DFT results

PBE gives the (11-20) surface of InGaAs2 in P3m1 (8.4 Å film) a surface energy of 0.38 J/m2. PBEsol gives the Mg2SnSiN4 (100) surface in I-4 (slab thickness = 9.4 Å) a surface energy of 2.89 J/m2. PBE gives the Co3Al8 (100) surface in C2/m (slab thickness = 8.0 Å) (remark: doubtful: it includes the strain energy of another functional's geometry) a surface energy of 0.97 J/m2. PBEsol gives the (010) surface of rammelsbergite (NiAs2) in Pnnm (8.6 Å film) a surface energy of 1.14 J/m2. PBE gives the GeZrO4 (010) surface in Cmmm (slab thickness = 10.0 Å) (remark: doubtful: it includes the strain energy of another functional's geometry) a surface energy of 1.12 J/m2. r2SCAN predicts that the GaAs (110) surface (slab thickness = 4.0 Å) has a surface energy of 0.57 J/m2. Measurements on it find a surface energy of 0.87 J/m² ((110) face, fracture energy, fracture experiments). EAM (force field) predicts that the (010) surface of Ti2CuAl3 in Cm (7.7 Å film) has a surface energy of 1.19 J/m2. RPBE predicts that the (11-20) surface of wurtzite AlAs in P63mc (4.0 Å film) (remark: doubtful: it includes the strain energy of another functional's geometry) has a surface energy of 0.50 J/m2. PBEsol predicts that the HfTiO4 (100) surface in C2/m (slab thickness = 5.0 Å) has a surface energy of 1.28 J/m2. MACE-MPA-0 (machine-learned potential) predicts that the LiAg2Ge (110) surface in Fm-3m (slab thickness = 11.4 Å) has a surface energy of 0.70 J/m2. MACE-MPA-0 (machine-learned potential) predicts that the ZnTe (10-10) surface in P6_422 (slab thickness = 13.5 Å) has a surface energy of 0.21 J/m2. In the lab, ZnTe (F-43m) shows a surface energy of 0.56 J/m² ((110) face, fracture energy, fracture experiments). PBEsol predicts that the hexagonal PtSn (10-10) surface (slab thickness = 3.6 Å) has a surface energy of 1.10 J/m2. LDA gives the B1 GdN (001) surface (slab thickness = 9.8 Å) a surface energy of 1.10 J/m2. PBEsol predicts that the Cr2SbTe (11-20) surface in P-6m2 (slab thickness = 6.0 Å) has a surface energy of 1.03 J/m2. PBEsol gives the AgCl (10-10) surface in P6_3mc (slab thickness = 10.9 Å) a surface energy of 0.01 J/m2. r2SCAN gives the hcp Al (10-10) surface in P6_3/mmc (slab thickness = 7.4 Å) a surface energy of 0.87 J/m2. Experimentally, Al (Fm-3m) has a mean surface energy of 1.14 J/m² (in ultra high vacuum or helium). PBE predicts that the NaAg4Br5 (100) surface in C2/m (slab thickness = 17.9 Å) has a surface energy of 0.15 J/m2. PBE+D3(BJ) gives the Cd2ZnSe3 (100) surface in I-4m2 (slab thickness = 6.4 Å) (remark: doubtful: it includes the strain energy of another functional's geometry) a surface energy of 0.55 J/m2. LDA predicts that the Hg4S2SeTe (010) surface in Cm (slab thickness = 4.3 Å) (remark: doubtful: it includes the strain energy of another functional's geometry) has a surface energy of 0.35 J/m2. PBEsol predicts that the AlN (10-10) surface (slab thickness = 5.4 Å) (remark: doubtful: it includes the strain energy of another functional's geometry) has a surface energy of 2.15 J/m2. SevenNet-0 (machine-learned potential) gives the IrMoO5 (010) surface in Amm2 (slab thickness = 9.9 Å) a surface energy of 0.43 J/m2. PET-OMat-S (machine-learned potential) predicts that the PbSnSe2 (100) surface in P4/nmm (slab thickness = 8.7 Å) has a surface energy of 0.19 J/m2. PET-MAD-S 1.6 (machine-learned potential) gives the (110) surface of MgLaHg2 in Fm-3m (10.5 Å film) a surface energy of 0.76 J/m2. MEAM (force field) predicts that the Ni (001) surface (slab thickness = 6.9 Å) has a surface energy of 1.94 J/m2. Experiment gives Ni (Fm-3m) a mean surface energy of 2.385 J/m² (high temperature, printed temperature unit doubtful). PBE gives the ScAlO3 (11-20) surface in R3c (slab thickness = 10.1 Å) (remark: doubtful: it includes the strain energy of another functional's geometry) a surface energy of 1.37 J/m2. SevenNet-l3i5 (machine-learned potential) predicts that the NiSn (100) surface in Pnma (slab thickness = 8.8 Å) has a surface energy of 0.87 J/m2. PBEsol gives the Pt2Si (100) surface in I4/mmm (slab thickness = 9.8 Å) a surface energy of 1.83 J/m2. PBEsol gives the RuRh2CoAl4 (110) surface in P4mm (slab thickness = 8.3 Å) a surface energy of 2.35 J/m2. optB86b-vdW gives the KI (110) surface in Pm-3m (slab thickness = 15.4 Å) (remark: doubtful: it includes the strain energy of another functional's geometry) a surface energy of 0.24 J/m2. Experimentally, KI (Fm-3m) has a surface energy of 0.139 J/m² ((001) face, extrapolated to 0 K, cleavage or contact angle). PBE gives the Zn5S3Te2 (100) surface in C2 (slab thickness = 13.4 Å) (remark: doubtful: it includes the strain energy of another functional's geometry) a surface energy of 0.72 J/m2. r2SCAN gives the PtNiSi2 (100) surface in Pmn2_1 (slab thickness = 3.5 Å) (remark: doubtful: it includes the strain energy of another functional's geometry) a surface energy of 1.66 J/m2. PET-OMat-S (machine-learned potential) gives the W3Re (0001) surface in R-3m (slab thickness = 4.5 Å) a surface energy of 3.36 J/m2.